Simulation summary

With r²SCAN+rVV10, we obtain for a platinum dopant on an arsenic site in monoclinic As2Te3 (on the 4i site with 6 Te neighbours at a mean 2.87 Å) (remark: this charge state isn't settled) a nearest-neighbour Pt–Te distance, charge state -1 of 2.68 angstrom and a Pt displacement from the ideal lattice site, charge state -1 of 0.19 angstrom.